Simulation summary

With r2SCAN and HSE06, we obtain for GaRuSbO6 (#102) a clamped-ion dielectric permittivity ε(∞) of 5.23, a lattice contribution to the permittivity ε_latt of 9.42, a real part of the refractive index of 2.29, a birefringence Δn of 0.200, a below-bandgap Fresnel reflectance of 0.153 and an electronic polarizability of 13.5 Å³ per formula unit.
With DFT-r2SCAN, we obtain for TiNb3V8 intermetallic (#156) a superconducting gap Δ of 0.68 meV, a relative spread of the superconducting gap of 36 %, a λ_L of 100 nm, a coherence length of 31 nm, an electronic specific heat coefficient γ including electron-phonon enhancement of 56 mJ/(K² mol of formula units) and a density of states at the Fermi level for both spins of 1.19 per eV per atom.
With DFT-r2SCAN, we obtain for Sr5Nb4O15 (P-3c1) (at 300 K) a lattice thermal conductivity along the a axis within a single 100 nm grain of 1.9 W/(m K), an intragrain lattice thermal conductivity along b for a grain size of 100 nm of 1.9 W/(m K) and a c-axis κ_ph within one 100 nm crystallite of 1.6 W/(m K).
Calculations on Sr4BiPO (#107) with r2SCAN+rVV10 and r2SCAN yield a maximum thickness-shear-mode (TSM) coupling coefficient k² of 1.3 %, a thin-film piezo coefficient e31f (max.) of 0.25 C/m2 and a max. energy harvesting FoM of 0.41 GPa.
Calculations on the chromium titanium oxide Cr2TiO5 (#63) (at 300 K) with r2SCAN+U yield an upper cut-off frequency enclosing 50% of the integrated spectral thermal conductivity κ(ω) of 85 1/cm and an upper cut-off frequency enclosing 90% of the integrated spectral thermal conductivity κ(ω) of 251 1/cm.
With r2SCAN+U+rVV10, we obtain for Ni2(SeO3)(SeO4) (Cm) a theoretical band gap of the nonpolar reference structure of 1.09 eV.
With DFT-r2SCAN, we obtain for La2P3N7 (#15) (remark: without LO-TO splitting) a highest optical phonon frequency at Γ of 1079 1/cm.
Calculations on CaAg(SeO3)2 (#15) with DFT-HSE06 yield a clamped-ion dielectric permittivity ε(∞) of 3.84, a real part of the refractive index of 1.96, a birefringence Δn of 0.464, a below-bandgap Fresnel reflectance of 0.105 and an electronic polarizability of 17.7 Å³ per formula unit.
Calculations on the zinc beryllium oxide Zn3BeO4 (#121) (at 600 K) with DFT-r2SCAN yield a Λ_median of heat-carrying phonons of 41 nm, a κ-weighted median phonon speed of 3.4 km/s and a τ_median of heat-conducting phonons of 9.3 ps.
With DFT-r2SCAN, we obtain for the bismuth nickel selenide BiNiSe (#198) an average Bi vibrational frequency ω_av of 89 1/cm, an average Ni vibrational frequency ω_av of 167 1/cm and an average Se vibrational frequency ω_av of 146 1/cm.
With DFT-r2SCAN, we obtain for CoRu7 intermetallic (#187) a thermal pressure coefficient along the a axis at room temperature of 6.1 MPa/K, a compressive thermal stress along b per unit temperature rise in a fixed cell at room temperature of 6.1 MPa/K and a temperature derivative of thermal pressure in the c direction at room temperature of 7.8 MPa/K.
With HSE06 + spin-orbit coupling, we obtain for electrons in Cs3ZnCl5 (I4/mcm) a thermoelectric power (TEP) at 600 K with doping of 1e+18 per cubic centimetre of -473 μV K⁻¹, a thermoelectric power (TEP) at 600 K with doping of 1e+19 per cubic centimetre of -278 μV K⁻¹ and a thermoelectric power (TEP) at 600 K with doping of 1e+20 per cubic centimetre of -110 μV K⁻¹.
With r2SCAN + spin-orbit coupling, we obtain for free carriers (electrons) in zinc beryllium oxide ZnBeO2 (#122) a thermoelectric power (TEP) at 900 K with doping of 1e+18 per cubic centimetre of -515 μV K⁻¹, a thermoelectric power (TEP) at 900 K with doping of 1e+19 per cubic centimetre of -319 μV K⁻¹ and a thermoelectric power (TEP) at 900 K with doping of 1e+20 per cubic centimetre of -141 μV K⁻¹.
Calculations on L12 TiPd3 (#221) (at 300 K) with DFT-r2SCAN yield a size of cubic forces relative to harmonic forces in per cent for classical thermal motion of 17, a percentage of the inverse lifetime of heat-carrying phonons due to four-phonon collisions of 9 and a Wigner coherence term as a percentage of total κ_L of 3.
Calculations on Sm2SnS5 (Pbam) with DFT-r2SCAN (remark: 4f levels left out) yield an E_hull of 0.0 meV atom⁻¹, a density of 5.57 g/cm³ and a formation enthalpy with spin-orbit coupling of -1.687 eV per atom.
Calculations on MgNiGeO4 (#74) with r2SCAN+U yield a per-axis rms displacement of Mg atoms from equilibrium at 0 K of 0.047 Å, a per-axis rms displacement of Ni atoms from equilibrium at 0 K of 0.037 Å, a per-axis rms displacement of Ge atoms from equilibrium at 0 K of 0.033 Å and a per-axis rms displacement of O atoms from equilibrium at 0 K of 0.051 Å.
With DFT-r2SCAN, we obtain for the niobium cobalt gallium antimonide Nb2Co2GaSb (#122) (at 600 K) a Λ_median of heat-carrying phonons of 25 nm, a κ-weighted median phonon speed of 3.1 km/s and a τ_median of heat-conducting phonons of 7.2 ps.
With r2SCAN+rVV10 and PBEsol+U, we obtain for the silver manganese indium telluride AgMnInTe3 (#8) (remark: signs depend on the cell's orientation) a piezo constant e31 of 0.08 C/m2, a piezo constant e32 of -0.06 C/m2, a piezo constant e33 of 0.01 C/m2 and a piezo constant e35 of 0.00 C/m2.
Calculations on KGdGeS4 (#4) (at 600 K) with r2SCAN+rVV10 yield a median velocity of phonons carrying heat along the best-conducting direction of 1.8 km/s and a median phonon scattering time for heat-carrying modes in the direction of best heat conduction of 3.6 ps.
Calculations on In5As3S3 (Pmm2) with r2SCAN+rVV10 yield an E_hull of 55 meV atom⁻¹, an atomization energy per atom of 3.37 eV per atom and a density of 4.83 g/cm³.
With r2SCAN + spin-orbit coupling, we obtain for electrons in Ge2AsS2 (C2/m) (remark: The undoped crystal's own electrons and holes change the coefficient by 10 μV/K or more up to 10²¹ per cm³ at 300 K, up to 10²¹ at 600 K and up to 10²¹ at 900 K, and the second set's often at heavier doping and lower temperature too. Those values, of which some even have their sign reversed, hang on the overlap, and on giving electrons and holes the same relaxation time. r2SCAN can close a real gap. HSE06 gives these bands no gap) a thermoelectric power (TEP) at 900 K with doping of 1e+18 per cubic centimetre of 15 μV K⁻¹, a thermoelectric power (TEP) at 900 K with doping of 1e+19 per cubic centimetre of 15 μV K⁻¹, a thermoelectric power (TEP) at 900 K with doping of 1e+20 per cubic centimetre of 16 μV K⁻¹ and a thermoelectric power (TEP) at 900 K with doping of 1e+21 per cubic centimetre of 24 μV K⁻¹.
With r2SCAN+U, we obtain for the nickel gallium aluminum oxide NiGaAlO4 (#74) a mass-specific isochoric heat capacity at 298 K of 0.563 kJ/(kg K).
Calculations on the strontium tin oxide Sr4SnO6 (#167) with DFT-r2SCAN yield a per-axis rms displacement of Sr atoms from equilibrium at 298 K of 0.083 Å, a per-axis rms displacement of Sn atoms from equilibrium at 298 K of 0.061 Å and a per-axis rms displacement of O atoms from equilibrium at 298 K of 0.089 Å.
With DFT-r2SCAN, we obtain for La2(SeO4)3 (#167) an average La vibrational frequency ω_av of 134 1/cm, an average Se vibrational frequency ω_av of 344 1/cm and an average O vibrational frequency ω_av of 412 1/cm.
With DFT-r2SCAN, we obtain for ordered In0.25Al0.75BO3 (#155) (at 600 K) an a-axis phonon thermal conductivity κ_ph of 5.3 W/(m K), a b-axis lattice thermal conductivity of 5.3 W/(m K) and a κ_L along c of 5.5 W/(m K).
With DFT-r2SCAN, we obtain for Ba2H3I (#164) a mass-specific isochoric heat capacity at 298 K of 0.259 kJ/(kg K).
With DFT-r2SCAN, we obtain for In3(PO4)2 (#220) (remark: signs depend on the cell's orientation) a second-order non-linear optical coefficient d14 of -2.09 pm/V.
With DFT-r2SCAN, we obtain for the silver magnesium oxide Ag4MgO6 (#166) (remark: has imaginary modes; may be too low, without LO-TO splitting) a maximum phonon frequency of 584 1/cm.
Calculations on free carriers (electrons) in Y2Cu2O2SeS (#99) with r2SCAN + spin-orbit coupling yield a max. power factor/τ (Seebeck magnitude ≥ 100 μV/K, T = 600 K) of 6.6 ×10¹⁰ W/(m K² s).
With DFT-r2SCAN, we obtain for Pb2Hg4O(NO3)6 (#227) a lattice vibrational free energy at 50 K of 86 meV atom⁻¹, a lattice vibrational free energy at 100 K of 82 meV atom⁻¹, a lattice vibrational free energy at 200 K of 64 meV atom⁻¹, a lattice vibrational free energy at 298 K of 39 meV atom⁻¹, a lattice vibrational free energy at 600 K of -70 meV atom⁻¹ and a lattice vibrational free energy at 1000 K of -265 meV atom⁻¹.
With r2SCAN + spin-orbit coupling, we obtain for free carriers (electrons) in ordered Cs0.5Li0.5NH2 (#180) a thermoelectric power (TEP) at room temperature with doping of 1e+18 per cubic centimetre of -397 μV K⁻¹, a thermoelectric power (TEP) at room temperature with doping of 1e+19 per cubic centimetre of -206 μV K⁻¹ and a thermoelectric power (TEP) at room temperature with doping of 1e+20 per cubic centimetre of -66 μV K⁻¹.
Calculations on the copper manganese oxide CuMnO2 (#12) (at 300 K) with r2SCAN+U yield a lattice thermal conductivity along the a axis within a single 100 nm grain of 5.6 W/(m K), an intragrain lattice thermal conductivity along b for a grain size of 100 nm of 15 W/(m K) and a c-axis κ_ph within one 100 nm crystallite of 15 W/(m K).